Computed values

Q: What does HISS give for a C-on-O substitution (CO) in monoclinic HfO₂ (P2₁/c) (oxygen site having 3 hafnium neighbours, mean distance 2.08 Å, excess of spin-up over spin-down worth 1 μB at charge +3 and 0 μB at charge +2) (remark: it has rearranged away from the named sites; one charge is never the lowest (negative U); the spin is unsure; the host also self-traps holes; such barriers missed their lab check, and real ones can be far lower)?
A: The classical activation energy for hole capture at charge +2, from the CC diagram is 1.05 eV and the non-radiative hole-capture barrier by Marcus theory, starting from charge state +2 is 1.13 eV.